## AlGe$_2$Si$_2$As (P3m1), (11$\bar{2}$0) face
DFT (r2SCAN) results
valence band maximum below the vacuum level: 5.05 eV

## ordered BiOI$_{0.5}$Cl$_{0.5}$ (Pmma), (0 0 1) face
r²SCAN+rVV10 results
valence band maximum below the vacuum level: 6.90 eV

## KSbO$_2$ (Pbcm), (1 0 0) face
r²SCAN+rVV10 results
valence band maximum below the vacuum level: 5.41 eV

## Zn$_2$AuAlTe$_4$ (I$\bar{4}$2m), (1 0 2) face
r²SCAN+rVV10 results
valence band maximum below the vacuum level: 5.32 eV